When TaVSi4 [P4/mmm] (1 + 1 superlattice) is calculated with r²SCAN, the V/N is 13.6 Å3/atom.